Computed values

| compound | system | functional | remark | reaction energy of ligand uptake [eV] |
|---|---|---|---|---|
| clean In2O3(111), bixbyite (D5_3) structure | reaction In(OCH3)2* + CH3OH(g) → In(OCH3)3* + H* (on O) at a top In atom (originally bonded to 5 O), 1.78 nm² cell | RPBE//r2SCAN+rVV10 | not checked against measurements; a state may be metastable | 0.22 |
| crystalline SiO2 in the α-cristobalite form, (101) face, with 4.9 F atoms/nm² | reaction Si* + F* + CH3SH(g) → Si(SCH3)* + HF(g) at a top Si atom (originally bonded to 3 O and 1 F), 1.63 nm² cell | HSE06-D3(BJ)//r2SCAN+rVV10 | not checked against measurements | 0.67 |
| surface-fluorinated rutile-type SnO2(110) with an areal F density of 9.3 nm⁻² | reaction Sn* + F* + Hhfac(g) → Sn(hfac)* + HF(g) at a top Sn atom (originally bonded to 5 O and 1 F), 1.29 nm² cell | HSE06-D3(BJ)//r2SCAN+rVV10 | not checked against measurements; sensitive to the slab's thickness | 0.39 |
| fluorinated m-HfO2(-111) with 18.3 F/nm² | reaction Hf(CH3COO)2* + F* + CH3COOH(g) → Hf(CH3COO)3* + HF(g) at a top Hf atom (originally bonded to already come out onto the surface, 6.3 Å from its site, and has 6 F), in a rebuilt form of the surface, 1.31 nm² cell | HSE06-D3(BJ)//r2SCAN+rVV10 | not checked against measurements; crowded by its periodic images; includes a rearrangement of the surface; the surface has many rebuilt forms, and lower ones may exist; the surface is metastable, as it has a lower form | -0.50 |
| HfF4(100) | reaction Hf(OCH3)3* + F* + Si(CH3)3(OCH3)(g) → Hf(OCH3)4* + SiF(CH3)3(g) at a top Hf atom (originally bonded to 6 F), 1.52 nm² cell | r2SCAN+rVV10 | not checked against measurements; a state may be metastable | 0.05 |
| (100) face of β-ZrF4 | reaction Zr* + F* + Zn(C2H5)2(g) → Zr(C2H5)* + ZnF(C2H5)(g) at a top Zr atom (originally bonded to 6 F), 1.54 nm² cell | RPBE//r2SCAN+rVV10 | not checked against measurements | 1.29 |
| bare wurtzite ZnO(10-10) | reaction ZnCl2* + PEt3(g) → ZnCl2(PEt3)* at a top Zn atom (originally bonded to 3 O), 1.34 nm² cell | RPBE//r2SCAN+rVV10 | not checked against measurements; a state may be metastable | -0.43 |
| AlOF in the amorphous phase | reaction Al(NMe2)2* + F* + HNMe2(g) → Al(NMe2)3* + HF(g) at a top Al atom (originally bonded to 4 F and 2 O), in a rebuilt form of the surface, 1.39 nm² cell | r2SCAN+rVV10 | not checked against measurements; a state may be metastable; one site of one small amorphous model | 3.11 |